Simulation summary

Calculations on Lu/Ta co-substituted ZrO₂ (monoclinic, P21/c) with cation fractions of 3.12% and 3.12%, respectively (cell and ions relaxed to zero stress, single Zr₃₀LuTaO₆₄ SQS cell) with HSE06 (remark: not checked against measurements) yield a shortest lattice parameter of the pseudocubic cell of 5.151 Å, an intermediate-length cell edge in the pseudocubic setting of 5.197 Å and a pseudocubic long-axis length of 5.325 Å.

Calculations on electron-impact ion-pair formation from gas-phase C₃F₆ producing C₂F₃⁻ and CF₃⁺ (parent molecule: hexafluoropropene) with B2GP-PLYP-D3(BJ)//ωB97X-D3(BJ) (remark: not checked against measurements) yield an E_th (thermochemical, 0 K) of 11.37 eV.

Calculations on the reaction Ru(tmm)(CO)3* → Ru(CH2C(CH)CH2)(CO)3* + H* on Ru(0001) (tmm: trimethylenemethane) with RPBE//rev-vdW-DF2 yield an activation energy (E_a) relative to the adsorbed reactant state of 0.59 eV and a transition-state energy relative to the gas-phase reactant of -0.48 eV.

With B2GP-PLYP-D3(BJ)//ωB97X-D3(BJ), we obtain for the fragmentation of an isolated CF₃SO₃H molecule into SO₂(OH)⁻ and CF₃ upon electron attachment (parent molecule: trifluoromethanesulfonic acid) (remark: not checked against measurements) an E_th (thermochemical, 0 K) of -0.45 eV.

Calculations on Sc-doped wurtzite AlN with Sc on 50% of cation sites ((0001)-oriented film at -3% biaxial strain, single Al₂₄Sc₂₄N₄₈ special quasirandom structure) with HSE06 on r2SCAN+rVV10 geometries (remark: this method missed its lab check) yield a calculated bandgap energy (counting any defect levels) of 4.5 eV.

Calculations on W on free-standing 1L h-BN with a V_B under +2% biaxial strain (tensile) with r2SCAN+rVV10 (remark: not checked against measurements; assumes that the spin changes freely; leaving the opening costs more) yield a through-sheet diffusion barrier from where the atom lands of 1.13 eV.

Calculations on (cyclopentadienyl)trimethoxohafnium adsorbed on amorphous Al₂O₃ with 7.2×10¹⁴ OH/cm² (slab cell with a surface area of 1.11 nm²) with ωB97M-V//r2SCAN+rVV10 (remark: not checked against measurements; one patch of a glass that a learned potential made; the slab has a lower form) yield an energy change on adsorption of the intact molecule (negative if bound) of -2.10 eV.

With r2SCAN+rVV10//PBE0-D3(BJ), we obtain for the gas-phase reaction SiI3CH3 → SiI2CH3 + I a molar enthalpy of reaction at 298 K of 280.6 kJ mol⁻¹.

With transition-state theory on optB88-vdW//r2SCAN+rVV10, we obtain for the reaction O-H* + RuO4 → O-RuO3(OH)* at a full inhibitor layer of trimethoxy(propyl)silane (bound by Si(nPr)(OMe)3 + H* → SiC5H13O2* + CH4O; 2.8 per nm²) on amorphous SiO2 with 4.1 OH per nm² (1.45 nm² cell, gas at 10 Pa) (remark: not checked against measurements; an unconfirmed saddle; one patch of a glass that a learned potential made; the product can fall back, so it assumes a further step that takes 1 s; the slab has a lower form; with estimated vibrations) a common logarithm of the net per-site reaction rate in s⁻¹ at 150 °C, competition from other reactions ignored of -28.3, a common logarithm of the net per-site reaction rate in s⁻¹ at 250 °C, competition from other reactions ignored of -25.2 and a common logarithm of the net per-site reaction rate in s⁻¹ at 350 °C, competition from other reactions ignored of -23.1.

With r2SCAN, we obtain for a carbon interstitial in ZrAl (space group Cmcm) (remark: not checked against measurements) a formation energy relative to the most stable C site in the extreme Zr-rich limit, where a native defect has zero formation energy of 0.00 eV, a formation energy relative to the most stable C site in the extreme Al-rich limit, where a native defect has zero formation energy of 0.00 eV and a formation energy relative to the most stable C site, at the midpoint of the chemical potential range of 0.00 eV.

Calculations on an In atom (bonded to 6 O; to 5 O without the defect; 2.75 Å from the defect) at interstitial H (charge +1; as a hydroxyl; nearest metals In at 2.6 Å, In at 2.8 Å, In at 2.8 Å, In at 3.0 Å and Ga at 3.1 Å) in a-In–Ga–Zn–O with cation ratio In:Ga:Zn = 2:1:1 with r2SCAN (remark: not checked against measurements; a learned potential made the glass; without the cell's charged background, about 0.2 eV higher per unit of positive charge; with the core hole its sign may differ) yield a ΔE_B(In 1s, initial state) with respect to the pristine-film In average of 0.54 eV and an initial-state chemical shift of the In 1s XPS binding energy from the same atom's defect-free value of 0.25 eV.

Calculations on the etch step *In + *PH + HF(g) + NH3(g) → *In-F + *PH-H + NH3(g) (HF splitting its H-F bond over In and PH, with NH3 as the proton's relay) on InP(100)-(2×2), ending in P dimers with one H each (A = 1.39 nm² per surface cell) with transition-state theory on ωB97M-V//r2SCAN+rVV10 (remark: not checked against measurements) yield a log10(k/s⁻¹) from the adsorbed state at 25 °C of -2.7, a log10(k/s⁻¹) from the adsorbed state at 250 °C of 3.7 and a log10(k/s⁻¹) from the adsorbed state at 600 °C of 7.2.

With HSE06 on r2SCAN geometries, we obtain for an H atom (of a hydroxyl; nearest O at 0.975 and 2.10 Å; its O has In at 2.15 Å (which has 6 O), Zn at 2.25 Å (5 O), In at 2.31 Å (6 O)) at interstitial H (charge -1; as a hydroxyl; nearest metals Ga at 2.7 Å, In at 2.8 Å, In at 2.8 Å, Zn at 2.9 Å and In at 2.9 Å) in amorphous InGaZnO₄ (remark: such values missed their lab check, which had only other elements; a learned potential made the glass; it may ionize in a larger cell; metals trap two of the electrons, and in HSE06 such forms are almost never as stable as charge +1) a ²H NMR quadrupolar coupling parameter C_Q of 0.266 MHz and an asymmetry parameter of the nuclear quadrupole interaction of 0.02.

Calculations on one Ne atom in a-Si₃N₄ (diffusion bottleneck of a single cell, in an Si5N5 ring, centered 2.01 Å from the closest atom of the guest-free glass, closest contact d(Ne–N) = 2.23 Å) with transition-state theory on r2SCAN+rVV10 (remark: not checked against measurements; a learned potential made the glass; uncertain by an order of magnitude or more; a real film may be far more permeable) yield a base-10 logarithm of the gas permeability of that cell in mol/(m·s·Pa) at 25 °C in the dilute limit of -63.0, a base-10 logarithm of the gas permeability of that cell in mol/(m·s·Pa) at 200 °C in the dilute limit of -45.0, a base-10 logarithm of the gas permeability of that cell in mol/(m·s·Pa) at 400 °C in the dilute limit of -35.8 and a base-10 logarithm of the gas permeability of that cell in mol/(m·s·Pa) at 900 °C in the dilute limit of -26.6.

Calculations on a single O_Si defect in the first atomic layer of Ti₅Si₃(0001) (Si/Ti termination) with RPBE on rescaled rev-vdW-DF2 geometries (remark: the same calculation in rev-vdW-DF2 missed its lab check on pure metals; metastable, as the impurity lies lower away from the site) yield a ΔE for host + H₂O(g) → host with O replacing one Si + H₂(g) + Si(s) of -0.68 eV and a segregation energy relative to the equivalent site 5.1 Å below the surface (negative if this site is favored) of -2.46 eV.

Calculations on wurtzite AlN with Sc on 37.5% of the cation sites (stress-free, one quasi-random Al30Sc18N48 cell, uniform polarization reversal through the layered hexagonal structure) with r2SCAN+rVV10 (remark: not checked against measurements) yield an energy difference between the reversed and initial states at fixed dopant positions of -0.6 meV per formula unit.

With ωB97M-V//ωB97X-D3(BJ), we obtain for the reactant complex of the gas-phase reaction HfCpCl3 + cyclo[NHSiH2NHSiH2] → Hf(NHSiH2NHSiH2(cyclo[CHCHCHCHCH]))Cl3 (singlet; second reactant: a molecular model of a silazane ring of two Si; surface modeled: silicon nitride) (remark: not checked against measurements; a structure keeps a stray imaginary mode) a ΔH_298 with respect to the isolated reactants of -62.8 kJ mol⁻¹.

Calculations on a complex of a carbon-on-oxygen substitution and a carbon-on-oxygen substitution in monoclinic ZrO₂ (q = -2, at one 4-coordinate O site and one 3-coordinate O site, point group C1) with PBEsol at r2SCAN's lattice yield a carbon–carbon bond distance in the defect centre of 1.506 Å.

With B2GP-PLYP-D3(BJ)//ωB97X-D3(BJ), we obtain for the gas-phase ion-pair formation e⁻ + AlH(OH2) → Al(OH2)⁺ + H⁻ + e⁻ (remark: not checked against measurements; a structure keeps a stray imaginary mode) an E_th (thermochemical, 0 K) of 7.51 eV.

Calculations on the aqueous reaction CH3C(O)OOH + SiH(GeH3)2(SiH3) → CH3COOH + SiH(GeH3)2(OSiH3) (undissociated molecules at 1 mol/L in pure water, no explicit solvent) with PBE0-D3(BJ)/SMD//B3LYP-D4 (remark: checked against only a few measurements) yield a reaction Gibbs energy Δ_rG at 25 °C of -455.3 kJ mol⁻¹.

Calculations on the gas-phase dissociative ionization e⁻ + Zr(MeCp)Me(OMe) → ZrMe(OMe) + MeCp⁺ + 2 e⁻ with PBE0-D3(BJ)//ωB97X-D3(BJ) (remark: not checked against measurements; a ground state's spin is unsure) yield an E_th (thermochemical, 0 K) of 12.42 eV.

With r2SCAN, we obtain for heavily nitrogen-doped silicon (Fd-3m, 3.12% of sites substituted, 1.5×10²¹ cm⁻³) (periodically repeated neutral impurity with 3m point symmetry, at the pure host's r2SCAN lattice constants, SOC not included) (remark: not checked against measurements; another form is close in energy, and other methods may prefer it; other states lie between the host-like edges) a calculated ΔE_g on doping (host-like band edges) of 0.064 eV.

Calculations on the Σ3(441)/(225)[11̄0] asymmetric tilt boundary of body-centered cubic tantalum with PBEsol (remark: the same calculation in r2SCAN missed its lab check; a lower structure may exist; may depend on the cell's size) yield a GB energy of 1.280 J m⁻².

With harmonic transition-state theory on r2SCAN+rVV10//rev-vdW-DF2, we obtain for the reaction AlCpCl* → AlCl* + (Cp)* on Al-terminated θ-CuAl2(001) (remark: the same calculation in rev-vdW-DF2 missed its lab check on barriers; no saddle was found on the path) a log10(k_f/s⁻¹) at 200 °C of 10.1, a log10(k_f/s⁻¹) at 300 °C of 10.5, a log10(k_f/s⁻¹) at 400 °C of 10.7 and a log₁₀(k_−1/s⁻¹), reverse step, per site with θ = 1 for each reacting adsorbate, T = 300 °C of 11.7.